amorphous InGaZnO4, In atom (bonded to 6 O; 3.19 Å from the defect) at an O vacancy (charge 0; the missing O was bonded to 1 In and 3 Zn; nearest metals In at 1.6 Å, Zn at 1.8 Å, Zn at 2.2 Å, Zn at 2.6 Å and In at 3.2 Å) by r²SCAN (remark: not checked against measurements; a learned potential made the glass; with the core hole its sign may differ) => In 1s binding energy shift without final-state effects, relative to the In average in the defect-free film 0.03 eV, initial-state contribution to the In 1s binding energy shift, referenced to the same atom with no defect present 0.05 eV